Task: estimate the ωB97M-V//ωB97X-D3(BJ) result for the gas-phase dissociation Pd(MeCp)(allyl) → Pd(MeCp) + allyl (remark: not checked against measurements).
Answer: bond dissociation energy (BDE) at 0 K 2.82 eV

Q: What does r2SCAN-D4//ωB97X-D3(BJ) give for the gas-phase protolysis SiHCl2NH2 + NH3 → SiCl2(NH2)2 + H2 (remark: the same calculation in ωB97M-V missed its lab check on activation energies)?
A: The enthalpy barrier at 298 K with respect to the free reactants on the singlet potential energy surface is 109.8 kJ/mol.

Q: What does r²SCAN give for CaO (Fm-3m, no. 225) (in shear on (111) along [11-2], other stresses relaxed) (remark: not checked against measurements; in r2SCAN an instability sets in before the peak)?
A: The engineering shear strain γm corresponding to the stress maximum is 42 %.

Q: What does transition-state theory with Eckart tunneling on CCSD(T)//ωB97X-D3(BJ) give for In(CH3)3 + CH3CH2OH → In(CH3CH2O)(CH3)2 + CH4 (gas-phase protonolysis) (remark: the same calculation in ωB97M-V missed its lab check on rates; its basis overbinds saddles with such heavy atoms, so the barrier is probably too low)?
A: The base-10 logarithm of the limiting high-pressure rate constant k∞ in cm³ molecule⁻¹ s⁻¹ at 100 °C is -18.4, the base-10 logarithm of the limiting high-pressure rate constant k∞ in cm³ molecule⁻¹ s⁻¹ at 200 °C is -17.8, the base-10 logarithm of the limiting high-pressure rate constant k∞ in cm³ molecule⁻¹ s⁻¹ at 300 °C is -17.3 and the base-10 logarithm of the limiting high-pressure rate constant k∞ in cm³ molecule⁻¹ s⁻¹ at 400 °C is -16.9.

Task: estimate the TASK result for a missing As atom near the interface of Al2O3 on In0.5Ga0.5As(001) terminated by cations (2.0 Å into the In0.5Ga0.5As from interface 1, the upper cation-terminated (001) face of In0.5Ga0.5As against Al2O3, at a site bonded to 2 Ga + 2 In) (remark: one site in one model; shallow levels aren't counted; includes a wider rearrangement of the stack).
Answer: equilibrium charge state with EF = E_VBM of In0.5Ga0.5As 1 e and lowest-energy charge state with the Fermi level at the In0.5Ga0.5As CBM -1 e

Q: What does DD-PBE0 on HSE06 geometries give for the Y–Y complex (Y_La–Y_La) in hexagonal La2O3 (charge -1, spin 1/2, about C1 symmetry, nucleus: O with 1 Y at 2.27 Å and 3 La at 2.33 to 2.46 Å, 4.62 Å from the atom with the most spin) (remark: the defect's images may have set the spin's place)?
A: The ¹⁷O isotropic hyperfine coupling constant is -2.40 MHz, the uniaxial hyperfine constant b of the oxygen-17 nucleus (A∥ = a + 2b) is -3.33 MHz, the ¹⁷O NQCC is 0.92 MHz and the Voronoi spin population of the atom is 0.058 electrons.

Task: estimate the PBEsol at r2SCAN's lattice result for the Al–Hf complex (Al_Y–Hf_Y) in cubic Y2O3 (charge +1, C1 symmetry, local vibrational mode: the highest of 2 found about its light atoms, mainly a stretch of O-Al) (remark: its lab check passed, but had no case like this; the structure may be metastable in r2SCAN).
Answer: harmonic wavenumber ν̃ 646 cm^-1

Q: What does rev-vdW-DF2 give for an ordered monolayer of the thiol C12H23F3S (R-SH → RS* + H*, R = 12,12,12-trifluorododecyl, H* on a surface anion) on bare monoclinic ZrO2(-111) (2.25 molecules per nm², 1 per cell)?
A: The tail gauche bond count is 0 per cell, the mean molecule–substrate bond count is 2 per molecule and the bond length ⟨r(S_mol–Zr_surf)⟩ is 2.75 Å.

Q: What does harmonic transition-state theory on RPBE//rev-vdW-DF2 give for the dissociation RhCl(CO)* → RhCl* + CO* on the Si-terminated RhSi(011) surface (MnP structure, axis setting b < a < c) precovered with 15.2 Si atoms per nm² (1.58 nm² cell) (remark: an adsorbed state may be short-lived; the barrier may be too high, as the path starts above the reactants' lowest state)?
A: The log10 of the forward rate constant in s⁻¹ at 200 °C is 0.1, the log10 of the forward rate constant in s⁻¹ at 300 °C is 2.4 and the log10 of the forward rate constant in s⁻¹ at 400 °C is 4.0.

Q: What does harmonic transition-state theory on r2SCAN+rVV10//rev-vdW-DF2 give for the elementary step *SiH2I2 → *SiH2I + *I on Si-terminated C54-TiSi2(111) in the presence of 10.3 preadsorbed CH3 per nm² (1.36 nm² cell) (remark: the same calculation in rev-vdW-DF2 missed its lab check on clean surfaces' barriers; the layer has a lower arrangement that the search missed; the surface itself rearranges; counts from the reactant's rearranged layer; may include a further rebuilding of the surface; the barrier may be too low, as DFT didn't follow the whole path)?
A: The log10(reaction probability per collision from the gas) at 300 °C, site blocking by the layer ignored is -14.5.

Task: estimate the rev-vdW-DF2 result for SiHCl2 adsorbed at 1.3 iPr-amd nm⁻² precoverage on the Si-terminated CoSi2(111) surface (1.49 nm² cell, iPr-amd: N,N'-diisopropylacetamidinate) (remark: this method missed its lab check on clean surfaces; the clean surface's cell may differ in width).
Answer: ΔΔE_ads vs. clean surface (positive = weaker binding) -0.10 eV

Q: What does r²SCAN give for a Ga atom (neighbours O at 1.83, 1.88 and 1.94 Å; nearest metal Zn at 2.96 Å; 1.9 Å from the defect) with the most spin in its sphere at an O vacancy (charge +1; the missing O was bonded to 3 Ga; nearest metals Ga at 1.8 Å, Ga at 1.9 Å, Ga at 2.2 Å, Zn at 2.8 Å and Ga at 3.5 Å) in amorphous In-Ga-Zn oxide (In:Ga:Zn = 1:2:1) (remark: a learned potential made the glass; this form is never the stable one in HSE06)?
A: The local s spin magnetization inside the PAW sphere is 0.135 electrons, the p contribution to the atom's net spin in its projector augmented-wave (PAW) sphere is 0.125 electrons and the d-orbital spin population in the atom's PAW sphere is 0.006 electrons.

Task: estimate the finite-field PBEsol result for those unreacted O-H bonds that were held in place (1 per cell) around the step O-H* + MoO2Cl2 → O-MoO2Cl* + HCl on Ge(100)-(2×1), with one OH and one H on each dimer, and every OH on the same side of the row (1.3 nm² cell) (remark: not checked against measurements; the product may have lower forms; each bond is taken as a local mode).
Answer: total IR absorption intensity of these bonds' stretches in the step's product state (E-field along the surface normal) 5 km/mol

Task: estimate the HSE result for the Ca–Ta complex (Ca_Hf–Ta_Hf) in monoclinic HfO2 (P21/c, no. 14) (charge -2, spin 1/2, about C1 symmetry, nucleus: Hf with 7 O at 2.04 to 2.24 Å, 3.58 Å from the atom with the most spin) (remark: hardly checked against measurements for such a metal; the isotropic part lacks core polarization).
Answer: hafnium-177 hyperfine interaction tensor eigenvalue closest to zero 5.33 MHz, hafnium-177 hyperfine interaction tensor eigenvalue with the middle absolute value 5.87 MHz and hafnium-177 hyperfine interaction tensor eigenvalue farthest from zero 6.22 MHz

Task: estimate the GGA-PBEsol result for one Ru adatom at the A step of Au(111), the step with a square microfacet (remark: the same calculation in r2SCAN+rVV10 missed its lab check on barriers; the adatom is metastable, as it's lower once it enters or rearranges the surface).
Answer: upper-terrace diffusion barrier (hopping) 0.154 eV, ledge diffusion barrier, hopping at the foot of the step 0.785 eV, downhill hopping barrier across the step, from the upper edge 0.751 eV, excess energy of the hop-down transition state over the terrace-hop transition state 0.468 eV, activation energy for step descent via the exchange mechanism, starting at the upper edge 0.003 eV and excess energy of the exchange-descent transition state over the terrace-diffusion transition state -0.280 eV

Task: estimate the r²SCAN result for an H on metal at an O vacancy holding two H (charge 0) in amorphous 5:1:3 indium-gallium-zinc oxide (remark: such values missed their lab check, which had only other elements; a learned potential made the glass; some sites include a lasting rearrangement of the glass).
Answer: arithmetic mean of the ²H C_Q magnitudes at 12 sites 0.055 MHz, ²H nuclear quadrupole coupling constant C_Q (absolute value, minimum over 12 sites) 0.034 MHz, ²H quadrupole coupling e²qQ/h (C_Q), largest magnitude among 12 sites 0.075 MHz and standard deviation (1σ) of the magnitude of the ²H quadrupolar coupling constant C_Q over 12 sites 0.012 MHz

Task: estimate the r2SCAN+rVV10 result for a freestanding (001)-oriented ZrO2 thin film 6 cation layers thick, cut from the ferroelectric orthorhombic Pca2_1 phase (polar axis c, 1×2 cell, with 2 × (OH⁻ added on the positive face and H⁺ added on the negative face), doped with 2 Sc for Zr and 1 O vacancy per 53 Å² cell, dopants in the outermost cation layer at the polarization's negative face) (remark: not checked against measurements; sensitive to the arrangement of H; the k-mesh can miss a band edge).
Answer: IP of the P+ surface 6.53 eV, ionization potential of the negatively polarized surface 5.57 eV, EA of the positively polarized surface 2.66 eV, electron affinity (negative polarization face) 1.70 eV and calculated energy gap (counting any surface states) 3.87 eV

Q: What does HISS give for interstitial O near the interface of Al2O3 on Ga-terminated GaAs(001) (6.2 Å into the amorphous Al2O3 from interface 1, the upper cation-terminated (001) face of GaAs against Al2O3, bonded to 1 Al + 1 O at charge 0, bonded to 3 Al at charge -2, Fermi level at the VBM of GaAs, against O2 molecules) (remark: one site in one model; the defect moves or rebonds away from this site; not converged with the cell's size; its depth differs with its charge; not checked against measurements)?
A: The formation energy of the defect with charge q = -2 is 0.09 eV.

Q: What does r2SCAN+rVV10 give for a C-for-Pb substitution (C_Pb) in galena (PbS) (Fm-3m, no. 225) (remark: this charge state isn't settled)?
A: The nearest-neighbour C–S distance, charge state +2 is 1.71 Å and the magnitude of the C displacement from its lattice site for defect charge +2 is 1.41 Å.

Task: estimate the HSE06 on r2SCAN+rVV10 geometries result for an α-In2Se3-type monolayer of AlInS3 (S-Al-S-In-S from the bottom) (the polar form is the one with its fourfold metal below, in the reversed form with its fourfold metal above, on the polar form's lattice) (remark: not checked against measurements).
Answer: valence band maximum at the K point with respect to the top-surface vacuum level -6.157 eV and zone-center conduction-band minimum (CBM) measured from the upper-surface vacuum level -3.531 eV

Q: What does optB88-vdW//rev-vdW-DF2 give for CH3O adsorbed on Ru(10-15) precovered with 8.9 O per nm² (1.35 nm² cell) (remark: the same calculation in rev-vdW-DF2 missed its lab check on clean surfaces; the layer rearranges into a higher form than its reference, and a lower one may exist; the search may have missed a lower arrangement of the layer)?
A: The formation energy w.r.t. CH4(g) + H2O(g) + H2(g) is 0.45 eV and the ΔΔE_ads vs. clean surface (positive = weaker binding) is 0.57 eV.

Q: What does r2SCAN+rVV10//rev-vdW-DF2 give for NH2 on the (111) face of iridium precovered by N,N′-dimethylacetamidinate at 2.5 per nm² (1.61 nm² cell, Me-amd: N,N'-dimethylacetamidinate) (remark: the same calculation in rev-vdW-DF2 missed its lab check on clean surfaces)?
A: The energy of formation from NH3(g) and H2(g) is -0.23 eV.

Task: estimate the r²SCAN result for a Zn atom (bonded to 4 O; 2.27 Å from the defect) at interstitial H (charge -1; as a hydroxyl; nearest metals Zn at 2.3 Å, Zn at 2.4 Å, In at 2.8 Å, Zn at 3.0 Å and In at 3.0 Å) in non-crystalline In-Zn oxide of metal composition In:Zn = 1:2 (remark: not checked against measurements; a learned potential made the glass; it may ionize in a larger cell; metals trap two of the electrons, and in HSE06 such forms are almost never as stable as charge +1; without the cell's charged background, about 0.2 eV higher per unit of positive charge; with the core hole its sign may differ).
Answer: Zn 1s binding energy shift without final-state effects, relative to the Zn average in the defect-free film -0.06 eV and defect-induced initial-state shift in the Zn 1s binding energy of the same atom 0.08 eV

Q: What does HSE06 on r2SCAN geometries give for an O atom (of a hydroxyl; neighbours Zn at 1.94 Å (which has 4 O), In at 2.29 Å (5 O), In at 2.33 Å (6 O); H at 0.969 Å; 0.97 Å from the defect) at interstitial H (charge +1; as a hydroxyl; nearest metals Zn at 2.3 Å, Zn at 2.5 Å, In at 2.6 Å, In at 2.8 Å and In at 2.8 Å) in amorphous 3:1:1 indium-gallium-zinc oxide (remark: such values missed their lab check; a learned potential made the glass; includes a lasting rearrangement of the glass)?
A: The ¹⁷O NMR quadrupolar coupling parameter C_Q is -6.39 MHz and the ηQ is 0.70.

Task: estimate the RPBE//rev-vdW-DF2 result for the reaction 2 Cu(s) + N2O(g) → Cu2O(s) + N2(g) (remark: not checked against measurements).
Answer: reaction energy from total electronic energies -1.39 eV, ΔG at 200 °C with each gas at 1 bar -1.45 eV, ΔG at 300 °C with each gas at 1 bar -1.45 eV and ΔG at 400 °C with each gas at 1 bar -1.46 eV

Q: What does HSE give for the O–vacancy complex (O_N–V_B) in zinc-blende BN (charge -1, spin 1/2, about Cs symmetry, nucleus: N with 3 B at 1.51 to 1.52 Å, with the most spin)?
A: The ¹⁴N principal hyperfine coupling constant (smallest in magnitude) is 21.0 MHz, the intermediate-magnitude principal value of the ¹⁴N hyperfine tensor is 21.1 MHz, the ¹⁴N hyperfine A-tensor eigenvalue with the largest absolute value is 122 MHz and the core-polarization contribution to the ¹⁴N isotropic hyperfine coupling constant is -33.3 MHz.

Task: estimate the HSE result for an In dangling bond (backed by two P and one O) near the interface of HfO2 on In-terminated InP(001) (1.0 Å into the InP from interface 2, the lower cation-terminated (001) face of InP against HfO2) (remark: one site in one model; one charge is only metastable; the carrier is trapped on other atoms nearby; a charge may be bound only by the small cell; this method failed its lab check on Si and SiC).
Answer: ε(0/-1) − E_VBM, a-HfO2 3.25 eV and depth of the (0/-1) defect level below the conduction band edge of amorphous HfO2 2.30 eV

Task: estimate the r²SCAN result for Ga segregant at the coincidence interface between Cu(111) and β-Si3N4(0001) (one solute atom per 0.50 nm², matched at 9:1 surface cells, rotated by 0°, Si3N4 strained by -0.3% and -0.3%) (remark: this method missed its lab check; an idealized interface, with no sites tried inside the Si3N4; the fracture surfaces are metastable; may not be fully relaxed; the conductor would break within itself first).
Answer: Rice-Wang change in work of separation per solute atom, solute on the Cu fracture surface (negative if embrittling) -0.39 eV and change in work of separation per unit area (solute on the Cu fracture surface) -0.13 J/m²

Q: What does harmonic transition-state theory on rev-vdW-DF2 give for the reaction Rh(C2H4)2(Cp)* → Rh(C2H4)2* + (Cp)* on Rh(111) precovered with 5.1 H per nm² (1.57 nm² cell) (remark: this method missed its lab check on clean surfaces' barriers; the path may rise further; only an estimate, as no saddle converged; may be too fast, as any rise to the separated fragments isn't counted)?
A: The log10 of the forward rate constant in s⁻¹ at 200 °C is 5.6, the log10 of the forward rate constant in s⁻¹ at 300 °C is 6.8 and the log10 of the forward rate constant in s⁻¹ at 400 °C is 7.7.

Task: estimate the PBEsol on rescaled r2SCAN geometries result for the V_N–Br complex in ZrN (Fm-3m, no. 225) (Br next to 6 Zr and 12 N) (remark: not checked against measurements; the small cell strains the interstitial, raising its energy).
Answer: interstitial Br–vacancy binding energy without zero-point correction (positive = attractive) 6.14 eV and energy released when the vacancy captures an interstitial Br atom (positive if exothermic, with r²SCAN zero-point correction) 6.14 eV

Task: estimate the r2SCAN+rVV10//rev-vdW-DF2 result for gaseous CuC7H12N3 in the saturated vapor over solid Cu2(C7H12N3)2 (C7H12N3 has SMILES C1CN=C2[N-]CCCN2C1) (molecular crystal, space group P21/c, 2 formula units per primitive cell) (remark: the same calculation in rev-vdW-DF2 missed its lab check on differences between like compounds; melting and decomposition are ignored).
Answer: vapour-phase mole fraction at the temperature where the vapour pressure reaches 1 Torr 2.7e-13

Task: estimate the rev-vdW-DF2 result for the reaction NiCp(NO)* → Ni(NO)* + (Cp)* on Al/Ni-terminated NiAl(110) precovered with 10.7 H per nm² (0.94 nm² cell) (remark: this method missed its lab check on clean surfaces' barriers; the barrier may be too high, as the path starts above the reactants' lowest state; the saddle has no imaginary mode on a rigid slab; the layer rearranges into a higher form than its reference, and a lower one may exist).
Answer: saddle-point energy with respect to the gaseous reactant 1.46 eV